First-principles data

Within PBEsol, the polar Pca2₁ phase of ZrO2 with 3.12 cat.% Ca and 3.12 cat.% W (cell and ions relaxed to zero stress, single Zr30CaWO64 SQS cell) is found to have a tr(ε^S)/3 (static, relative) of 27.1, an ε11^S (static, a = long axis) of 23.3, an εb at fixed strain (static) of 29.6 and an εcc(0) at fixed strain, c being the polar axis of 28.6.

An Ir_Al center in wurtzite aluminum nitride (space group P6_3mc) (total magnetization (μB): 3 for q = -1, 2 for q = -2) was studied in DD-r²SCAN + one-dimensional multiphonon theory with HSE06 coupling (remark: the carrier changes its orbital on the way; from an extrapolated curve; such values missed their lab check badly, and real capture can be far faster), where its electron trapping cross-section at 300 K, direct multiphonon mechanism, trap charge -1 before capture equals 5.3e-18 cm².

An O atom (neighbours Ga at 1.82 Å (which has 4 O), Ga at 1.90 Å (3 O), Zn at 1.96 Å (4 O); 3.5 Å from the defect) at an O vacancy (charge 0; the missing O was bonded to 3 Ga; nearest metals Ga at 1.5 Å, Ga at 1.9 Å, Ga at 2.1 Å, Zn at 3.2 Å and Zn at 3.6 Å) in Ga-Zn-O in the amorphous phase (Ga:Zn at. ratio 1:1) was studied in LAK ΔSCF on r²SCAN geometries (remark: not checked against measurements; a learned potential made the glass; includes a lasting rearrangement of the glass), where its O 1s core-level shift (CLS) from the mean O binding energy in the pristine film equals -0.20 eV.

Within HSE06, the Si_Hf–Y_Hf center in hafnium silicate (space group I4_1/amd) (charge -2, spin 1/2, about C1 symmetry, nucleus: O with 1 Si at 1.60 Å and 1 Hf at 2.13 Å, 2.48 Å from the atom with the most spin) is found to have a ¹⁷O HFC principal value Aii (lowest in magnitude) of -69.5 MHz, a principal component of A(¹⁷O) with the second-largest magnitude of -69.7 MHz, a principal component of A(¹⁷O) with the largest absolute value of -88.7 MHz and a core spin-polarisation contribution to A_iso(¹⁷O) of 3.92 MHz.